First-principles data

- CdCoOS, (100) film, film thickness ~11 Å, plane indexed on the ordered lattice, Ca replacing the outermost Cd atoms: HSE ionization potential (IP) 5.07 eV
- LaSeO3F (0 1 0) surface [P-1], 13.4 Å thin film: HSE ionization potential (IP) 6.16 eV
- YSI [Pmmn], sheet, 2 ML: HSE06+D3 ionization potential (IP) 7.27 eV
- K4MgCdSn2 (11-20) surface [P-6m2], 13.0 Å thin film: r2SCAN+rVV10 ionization potential (IP) 2.95 eV
- Hf2ZrTiSe8 [C2/m], sheet, 3 ML: r2SCAN+D3(BJ) ionization potential (IP) 5.78 eV
- TiVO4 [P21/m], (001) surface, 17.9 Å film: HISS ionization potential (IP) 7.41 eV
- Sn2SSe3 [P-1], sheet, 2 layers: r2SCAN+D3(BJ) ionization potential (IP) 6.40 eV
- WSTe [Pmma], sheet, 2 ML: DFT-LDA ionization potential (IP) 4.90 eV
- GeO2 [Pnma], (100) surface, 9.7 Å film: r²SCAN ionization potential (IP) 7.27 eV
- HfSn3S4Se4 [Cm], sheet, 1 ML: r2SCAN+rVV10+SOC ionization potential (IP) 6.44 eV
- CsRbCaCl4 (1 0 0) surface [I4mm], 13.3 Å thin film: GAM ionization potential (IP) 6.06 eV
- FeN4 (1 1 0) surface [P-1], 5.3 Å thin film: HSE ionization potential (IP) 5.73 eV